Computed values

With GGA-PBEsol, we obtain for the (010) surface of CaPb2Te3 (Immm) (16.0 Å film) an ionisation energy of 4.5 eV.
Calculations on an Ir atom occupying an Al lattice site (Ir_Al) in MAX-phase chromium aluminium carbide (on 1 of 8 sublattice sites) with optB88-vdW (remark: doubtful: it includes the strain energy of another functional's geometry) yield a ΔE_sub of 0.2 eV.